Computed values

Formula, Case, Theory, H-N distance (bond that the reaction forms) [Å], H-N Mayer bond order (bond that the reaction forms)
intermediate of the gas-phase silylation Hf(N(CH3)2)4 + SiHCl3 → Hf(N(CH3)2)3(SiCl3) + HN(CH3)2, "singlet, whose only reacting bonds are the old Hf-N and the new H-N, off the path", ωB97X-D3(BJ), 1.02, 0.91